Calculated properties

Compound  Space group  System  Method  Result
SrPdCuGe2  I-4m2  indium-for-germanium substitution (In_Ge), 1 in 10  r²SCAN  density of states within about 0.4 eV of the Fermi level 0.417 states/eV per atom
CuSnAsS4  Imma  neutral copper self-interstitial (Cu_i), 28-atom cell  HSE  calculated gap between filled and empty levels 0.000 eV